1. stannite-type copper manganese tin selenide, at 300 K: r2SCAN meta-GGA frequency below which heat is carried in 100 nm grains (50%) 40 cm-1, frequency below which heat is carried in 100 nm grains (90%) 92 cm-1
2. stibivanite-2O (VSb2O5), at 300 K: r²SCAN+U median free path (heat carriers) 12 nm, median speed (heat carriers) 2.0 km/s, median lifetime (heat carriers) 6.5 ps
3. Ca5(BO3)3F [Cm], holes: r²SCAN+SOC Seebeck coefficient at 600 K (doping 1e+18 per cm³) 762 μV/K, Seebeck coefficient at 600 K (doping 1e+19 per cm³) 564 μV/K, Seebeck coefficient at 600 K (doping 1e+20 per cm³) 365 μV/K, Seebeck coefficient at 600 K (doping 1e+21 per cm³) 165 μV/K
4. CdSrK2Sb2 [No. 26]: r²SCAN+rVV10 switching barrier upper bound 100 meV/atom, polar well depth upper bound 58.9 meV/atom, ideal switching field upper bound 24.3 MV/cm, non-polar reference's energy above the crystal 100 meV/atom
5. pentavanadium octasulfide (V5S8) [No. 12]: r2SCAN meta-GGA mean linear thermal expansion (1000 K) 12.1 ppm/K
6. Mo3WSe4S4 [No. 156]: r²SCAN+rVV10 and r²SCAN (remark: signs depend on the cell's orientation) piezoelectric strain coefficient (d15) 0.0 pC/N, piezoelectric strain coefficient (d22) 0.3 pC/N, piezoelectric strain coefficient (d31) 0.0 pC/N, piezoelectric strain coefficient (d33) -0.1 pC/N
7. NiGe [P63/mmc]: r2SCAN meta-GGA highest phonon frequency 324 cm-1, mean phonon frequency 179 cm-1, Debye temperature of the mean phonon frequency 343 K, widest phonon gap 0 cm-1, zero point energy 33.2 meV/atom, isochoric specific heat at 298 K 0.354 J/(g K)
8. BiSc3(BO3)4 [R32]: r2SCAN meta-GGA computed least direct gap with spin-orbit coupling 3.31 eV
9. GaSc3O6 [No. 36], mobile holes (h⁺): HSE06+SOC highest power factor over relaxation time (with a coefficient of at least 100 microvolt per K, 300 K) 8.0 ×10¹⁰ W/(m K² s)
10. InIr2Nb2Sb [No. 122], at 300 K: r2SCAN meta-GGA frequency below which heat is carried (50%) 60 cm-1, frequency below which heat is carried (90%) 152 cm-1
11. Ir2Ba4O9 [No. 164], at 300 K: r2SCAN meta-GGA (remark: metallic, and in good metals electrons carry most of the heat; the lattice part leaves out scattering by electrons, so may be too high) lattice thermal conductivity 2.0 W/(m K), isotopically pure lattice thermal conductivity 2.0 W/(m K), lattice thermal conductivity in 100 nm grains 1.6 W/(m K), lattice thermal diffusivity 0.90 mm²/s, isochoric heat capacity 2.19 MJ/(m³ K), heat capacity weighted anharmonic linewidth percent of frequency 3.4
12. Ta2FeS6 [No. 8]: r2SCAN meta-GGA (remark: signs depend on the cell's orientation) second-harmonic coefficient (d11) -76.6 pm/V, second-harmonic coefficient (d12) 76.2 pm/V, second-harmonic coefficient (d13) -6.38 pm/V, second-harmonic coefficient (d33) 5.58 pm/V, second-harmonic coefficient (d32) 3.45 pm/V, second-harmonic coefficient (d31) -0.72 pm/V